Computed values

[r²SCAN+rVV10] α-cristobalite SiO2(101) surface with 4.9 single silanol groups per nm², band of the Si-O stretch of OH bonded to Si (the lower in wavenumber of 2 such; 2 modes per cell) at the reacting site after the step O-SiMe3* + Sn(NMe2)4 → O-Sn(NMe2)3* + SiMe3(NMe2) (earlier: SiMe3(NMe2) binds at O-H and loses NMe2 as HNMe2), in-plane cell area of 1.6 nm² (remark: the product may have lower forms): d_avg of the bonds involved in the stretching mode = 1.629 Å, bond-parallel Cartesian force constant k∥ between the two bonded atoms = 26.3 eV/Å², contribution of the assigned motion to the band = 70 %